DFT results

transition-state theory on HSE06-D3(BJ)//r²SCAN+rVV10 run on amorphous HfO2 with 6.7 OH per nm², reaction O-[C3H9Si]* + HfI4 → O-HfI3* + [C3H9Si]I at a full inhibitor layer of (dimethylamino)trimethylsilane (bound by SiMe3(NMe2) + H* → SiC3H9* + C2H7N; 2.5 per nm²), less one molecule per cell,, 1.19 nm² cell, gas at 10 Pa (remark: not checked against measurements; one patch of a glass that a learned potential made; with estimated vibrations) finished: log10 of the net rate per site in s⁻¹, ignoring competing reactions (350 °C) = 0.4
transition-state theory on ωB97M-V//r²SCAN+rVV10 run on F-terminated amorphous SiO₂ (4.1 F nm⁻²), reaction MoOCl4 → MoOCl4* (with its Mo=O added across a bond of the surface's Si, which opens), 10 Pa gas pressure, 1.45 nm² cell (remark: r2SCAN+rVV10 missed its lab check on sticking probabilities; a higher saddle may lie on the way; one patch of a glass that a learned potential made; the product can fall back, so it assumes a further step that takes 1 s; the slab has a lower form; with estimated vibrations) finished: log10 of the net rate per site in s⁻¹, ignoring competing reactions (150 °C) = -19.1, log10 of the net rate per site in s⁻¹, ignoring competing reactions (250 °C) = -18.1, log10 of the net rate per site in s⁻¹, ignoring competing reactions (350 °C) = -17.5, log10 of the net rate per site in s⁻¹, ignoring competing reactions (450 °C) = -17.0
transition-state theory on rev-vdW-DF2//r²SCAN+rVV10 run on clean Cu(111) surface, reaction [C5H4N]* + Ru(PhEt)(Et-chd) → [C5H4N]Ru(PhEt)* + Et-chd (Ru(PhEt)(Et-chd) = (1-ethyl-1,4-cyclohexadiene)(ethylbenzene)ruthenium) at a full inhibitor layer of pyridine (bound by pyridine → C5H4N* + ½ H2; 4.7 per nm²), 10 Pa gas pressure, 1.48 nm² cell (remark: not checked against measurements; a surface atom is drawn up, over an unknown barrier; from a constrained structure, not a true saddle; the final products' energy is unknown; with estimated vibrations) finished: log10 of the net rate per site in s⁻¹, ignoring competing reactions (150 °C) = -34.8, log10 of the net rate per site in s⁻¹, ignoring competing reactions (250 °C) = -28.0, log10 of the net rate per site in s⁻¹, ignoring competing reactions (350 °C) = -23.4